Calculated properties

With DFT-r2SCAN, we obtain for W3NaC2N2 (R3m) an E_f of -0.35 eV/atom.
Calculations on BiLaO (P4/nmm) with r2SCAN+rVV10 yield a density of 8.25 g cm⁻³, a cohesive energy per atom of 5.65 eV/atom and a total DOS at the Fermi energy of 0.153 per eV per atom.
Calculations on Na4P2Se6 (C2/m) with r2SCAN+rVV10 yield a calculated band gap of 2.16 eV.
Calculations on KAgGaAlO4 (Pc) with DFT-r2SCAN yield a calculated band gap of 2.05 eV.
With DFT-r2SCAN, we obtain for Be3V (P63/mmc) a calculated band gap of 0.00 eV.
With DFT-r2SCAN, we obtain for Hf3Ba8Sb4O24 (Cmmm) a volume per atom of 14.6 Å^3/atom.
With r2SCAN+D4, we obtain for Ta4VO5(AsO4)5 (P4/n) a density of 6.12 g cm⁻³ and an energy above the convex hull of competing phases of 5 meV atom⁻¹.
Calculations on VNa3O4 (I-42m) with r2SCAN+U yield a volume per atom of 14.7 Å^3/atom.
Calculations on RbSc2Hf5N8 (R-3m) with DFT-r2SCAN yield a volume per atom of 12.6 Å^3/atom.
With DFT-r2SCAN, we obtain for Al10Mg3Ca3Te20 (R3) a shear modulus G of 15 GPa and an E-modulus of 36 GPa.
With DFT-r2SCAN, we obtain for Pd27Te5 (F-43m) a bulk modulus B of 156 GPa.
With r2SCANh, we obtain for Ir2Sr5O9 (P321) an E_f of -2.28 eV/atom.
Calculations on Al2MgO4 (P21/m) with DFT-r2SCAN yield a shear modulus G of 112 GPa and an E-modulus of 276 GPa. Experimentally, Al2MgO4 (Fd-3m) has a shear modulus of 108.2 GPa (300 K, isotropic average from single-crystal moduli). Experimentally, Al2MgO4 (spinel, Fd-3m) has a Young's modulus of 260 GPa (typical, dense ceramic).
Calculations on Bi6Ba5TeCl30 (C2) with HSEsol yield a net magnetic moment μ of 0.00 μB per atom.
With G₀W₀@r2SCAN, we obtain for RbTaNb2O8 (Cmc21) a bandgap calculated with G0W0 of 4.84 eV.
Calculations on KCr22S36 (P-1) with r2SCAN+U yield an E_f of -0.82 eV/atom.